Simulation summary

TaLi2O3 (Immm) was studied in r2SCAN (remark: metallic, and in good metals electrons carry most of the heat), where its bulk over shear modulus equals 1.47, its longitudinal sound speed equals 6.37 km/s, its transverse sound speed equals 3.81 km/s, its mean sound speed equals 4.21 km/s, its Debye temperature equals 601 K and its minimum lattice thermal conductivity equals 1.8 W/(m K).

VCoBiO5 (P-1) was studied in r2SCAN+U, where its bulk over shear modulus equals 1.86, its longitudinal sound speed equals 4.16 km/s, its transverse sound speed equals 2.33 km/s, its mean sound speed equals 2.59 km/s, its Debye temperature equals 323 K and its minimum lattice thermal conductivity equals 0.86 W/(m K).

Within r2SCAN, RhMnLaSi2 (I-4m2) (remark: metallic, and in good metals electrons carry most of the heat) is found to have a bulk over shear modulus of 1.57, a longitudinal sound speed of 5.75 km/s, a transverse sound speed of 3.38 km/s, a mean sound speed of 3.74 km/s, a Debye temperature of 427 K and a minimum lattice thermal conductivity of 1.0 W/(m K).

InAgTi (Cmcm) was studied in r2SCAN (remark: metallic, and in good metals electrons carry most of the heat), where its bulk over shear modulus equals 2.43, its longitudinal sound speed equals 4.37 km/s, its transverse sound speed equals 2.25 km/s, its mean sound speed equals 2.52 km/s, its Debye temperature equals 283 K and its minimum lattice thermal conductivity equals 0.70 W/(m K).

Within r2SCAN, Al4ZnNi2La (Immm) (remark: metallic, and in good metals electrons carry most of the heat) is found to have a bulk over shear modulus of 1.67, a longitudinal sound speed of 5.75 km/s, a transverse sound speed of 3.32 km/s, a mean sound speed of 3.69 km/s, a Debye temperature of 428 K and a minimum lattice thermal conductivity of 1.0 W/(m K).

Within r2SCAN, Rh4CrMo (Amm2) (remark: metallic, and in good metals electrons carry most of the heat) is found to have a bulk over shear modulus of 2.05, a longitudinal sound speed of 6.06 km/s, a transverse sound speed of 3.29 km/s, a mean sound speed of 3.67 km/s, a Debye temperature of 455 K and a minimum lattice thermal conductivity of 1.2 W/(m K).

CuYCaSi3 (Fmmm) was studied in r2SCAN (remark: metallic, and in good metals electrons carry most of the heat), where its bulk over shear modulus equals 1.32, its longitudinal sound speed equals 6.72 km/s, its transverse sound speed equals 4.12 km/s, its mean sound speed equals 4.55 km/s, its Debye temperature equals 505 K and its minimum lattice thermal conductivity equals 1.2 W/(m K).

EuLiAsS3 (P21/c) was studied in r2SCAN, where its bulk over shear modulus equals 1.64, its longitudinal sound speed equals 4.01 km/s, its transverse sound speed equals 2.32 km/s, its mean sound speed equals 2.58 km/s, its Debye temperature equals 275 K and its minimum lattice thermal conductivity equals 0.62 W/(m K).

Within r2SCAN, CaAg3O13P3 (P21/m) is found to have a bulk over shear modulus of 3.06, a longitudinal sound speed of 4.96 km/s, a transverse sound speed of 2.37 km/s, a mean sound speed of 2.66 km/s, a Debye temperature of 339 K and a minimum lattice thermal conductivity of 0.99 W/(m K).

Rh2MnO6 (P42/mnm) was studied in r2SCAN+U (remark: metallic, and in good metals electrons carry most of the heat), where its bulk over shear modulus equals 2.63, its longitudinal sound speed equals 7.55 km/s, its transverse sound speed equals 3.79 km/s, its mean sound speed equals 4.25 km/s, its Debye temperature equals 587 K and its minimum lattice thermal conductivity equals 1.8 W/(m K).

SnTi (Pnma) was studied in r2SCAN (remark: metallic, and in good metals electrons carry most of the heat), where its bulk over shear modulus equals 2.54, its longitudinal sound speed equals 4.77 km/s, its transverse sound speed equals 2.42 km/s, its mean sound speed equals 2.72 km/s, its Debye temperature equals 297 K and its minimum lattice thermal conductivity equals 0.72 W/(m K).

Within r2SCAN, Bi2PtPd4 (C2/m) (remark: metallic, and in good metals electrons carry most of the heat) is found to have a bulk over shear modulus of 4.42, a longitudinal sound speed of 3.57 km/s, a transverse sound speed of 1.49 km/s, a mean sound speed of 1.68 km/s, a Debye temperature of 188 K and a minimum lattice thermal conductivity of 0.51 W/(m K).

IrNb3P6O24 (R3) was studied in r2SCAN, where its bulk over shear modulus equals 1.47, its longitudinal sound speed equals 5.72 km/s, its transverse sound speed equals 3.42 km/s, its mean sound speed equals 3.78 km/s, its Debye temperature equals 467 K and its minimum lattice thermal conductivity equals 1.2 W/(m K).

SnInSr2 (Fm-3m) was studied in r2SCAN (remark: metallic, and in good metals electrons carry most of the heat), where its bulk over shear modulus equals 2.32, its longitudinal sound speed equals 3.16 km/s, its transverse sound speed equals 1.65 km/s, its mean sound speed equals 1.85 km/s, its Debye temperature equals 171 K and its minimum lattice thermal conductivity equals 0.35 W/(m K).

Within r2SCAN+U, VNbO4 (I41md) is found to have a bulk over shear modulus of 2.25, a longitudinal sound speed of 8.25 km/s, a transverse sound speed of 4.35 km/s, a mean sound speed of 4.87 km/s, a Debye temperature of 650 K and a minimum lattice thermal conductivity of 1.9 W/(m K).

Within r2SCAN, YEuSi4N7 (P63mc) is found to have a bulk over shear modulus of 1.70, a longitudinal sound speed of 8.23 km/s, a transverse sound speed of 4.72 km/s, a mean sound speed of 5.25 km/s, a Debye temperature of 686 K and a minimum lattice thermal conductivity of 1.9 W/(m K).

SnIn2 (I4/mmm) was studied in r2SCAN (remark: metallic, and in good metals electrons carry most of the heat), where its bulk over shear modulus equals 9.14, its longitudinal sound speed equals 2.60 km/s, its transverse sound speed equals 0.80 km/s, its mean sound speed equals 0.92 km/s, its Debye temperature equals 91 K and its minimum lattice thermal conductivity equals 0.26 W/(m K).

NiFe4 (I4/m) was studied in r2SCAN (remark: metallic, and in good metals electrons carry most of the heat), where its bulk over shear modulus equals 2.48, its longitudinal sound speed equals 5.95 km/s, its transverse sound speed equals 3.04 km/s, its mean sound speed equals 3.41 km/s, its Debye temperature equals 448 K and its minimum lattice thermal conductivity equals 1.3 W/(m K).

Within r2SCAN, Pd6NiTa (I4/mmm) (remark: metallic, and in good metals electrons carry most of the heat) is found to have a bulk over shear modulus of 2.54, a longitudinal sound speed of 4.93 km/s, a transverse sound speed of 2.51 km/s, a mean sound speed of 2.81 km/s, a Debye temperature of 342 K and a minimum lattice thermal conductivity of 0.93 W/(m K).

Within r2SCAN, Ir4MgGe6 (I-42m) (remark: metallic, and in good metals electrons carry most of the heat) is found to have a bulk over shear modulus of 2.14, a longitudinal sound speed of 5.02 km/s, a transverse sound speed of 2.69 km/s, a mean sound speed of 3.01 km/s, a Debye temperature of 346 K and a minimum lattice thermal conductivity of 0.86 W/(m K).

Within r2SCAN+rVV10, NiSrSb (P63/mmc) (remark: metallic, and in good metals electrons carry most of the heat) is found to have a bulk over shear modulus of 2.03, a longitudinal sound speed of 4.22 km/s, a transverse sound speed of 2.30 km/s, a mean sound speed of 2.56 km/s, a Debye temperature of 261 K and a minimum lattice thermal conductivity of 0.57 W/(m K).

Within r2SCAN, RuNi2V (P4/mmm) (remark: metallic, and in good metals electrons carry most of the heat) is found to have a bulk over shear modulus of 1.96, a longitudinal sound speed of 6.64 km/s, a transverse sound speed of 3.66 km/s, a mean sound speed of 4.08 km/s, a Debye temperature of 534 K and a minimum lattice thermal conductivity of 1.5 W/(m K).

MnCsF4 (P4/n) was studied in r2SCAN+U, where its bulk over shear modulus equals 2.08, its longitudinal sound speed equals 3.95 km/s, its transverse sound speed equals 2.14 km/s, its mean sound speed equals 2.39 km/s, its Debye temperature equals 277 K and its minimum lattice thermal conductivity equals 0.70 W/(m K).

Within r2SCAN, Ru10Sr11O33 (P-1) is found to have a bulk over shear modulus of 1.98, a longitudinal sound speed of 6.59 km/s, a transverse sound speed of 3.62 km/s, a mean sound speed of 4.04 km/s, a Debye temperature of 519 K and a minimum lattice thermal conductivity of 1.4 W/(m K).

LiYbW2O8 (P2/c) was studied in r2SCAN, where its bulk over shear modulus equals 2.26, its longitudinal sound speed equals 4.52 km/s, its transverse sound speed equals 2.38 km/s, its mean sound speed equals 2.67 km/s, its Debye temperature equals 347 K and its minimum lattice thermal conductivity equals 0.99 W/(m K).

Within r2SCAN, SnHf3O8 (P2) is found to have a bulk over shear modulus of 2.32, a longitudinal sound speed of 5.81 km/s, a transverse sound speed of 3.04 km/s, a mean sound speed of 3.40 km/s, a Debye temperature of 440 K and a minimum lattice thermal conductivity of 1.3 W/(m K).

Ba3SeS2 (Immm) was studied in r2SCAN+rVV10, where its bulk over shear modulus equals 1.74, its longitudinal sound speed equals 4.15 km/s, its transverse sound speed equals 2.37 km/s, its mean sound speed equals 2.63 km/s, its Debye temperature equals 242 K and its minimum lattice thermal conductivity equals 0.47 W/(m K).

Within r2SCAN, Rb2NaCoC6N6 (P21/c) is found to have a bulk over shear modulus of 2.55, a longitudinal sound speed of 3.68 km/s, a transverse sound speed of 1.87 km/s, a mean sound speed of 2.09 km/s, a Debye temperature of 238 K and a minimum lattice thermal conductivity of 0.60 W/(m K).

GaRu3Sc3Ge2 (P-62m) was studied in r2SCAN (remark: metallic, and in good metals electrons carry most of the heat), where its bulk over shear modulus equals 1.85, its longitudinal sound speed equals 6.03 km/s, its transverse sound speed equals 3.38 km/s, its mean sound speed equals 3.76 km/s, its Debye temperature equals 444 K and its minimum lattice thermal conductivity equals 1.1 W/(m K).

Within r2SCAN, Ni6MgAs3P (P-6m2) (remark: metallic, and in good metals electrons carry most of the heat) is found to have a bulk over shear modulus of 3.68, a longitudinal sound speed of 5.43 km/s, a transverse sound speed of 2.42 km/s, a mean sound speed of 2.73 km/s, a Debye temperature of 347 K and a minimum lattice thermal conductivity of 1.0 W/(m K).

ZnCuNi (C2/c) was studied in r2SCAN (remark: metallic, and in good metals electrons carry most of the heat), where its bulk over shear modulus equals 2.80, its longitudinal sound speed equals 5.21 km/s, its transverse sound speed equals 2.56 km/s, its mean sound speed equals 2.88 km/s, its Debye temperature equals 379 K and its minimum lattice thermal conductivity equals 1.1 W/(m K).

C9H3Co2FO6 (C2/c) was studied in r2SCAN+rVV10, where its bulk over shear modulus equals 2.73, its longitudinal sound speed equals 5.46 km/s, its transverse sound speed equals 2.71 km/s, its mean sound speed equals 3.04 km/s, its Debye temperature equals 411 K and its minimum lattice thermal conductivity equals 1.2 W/(m K).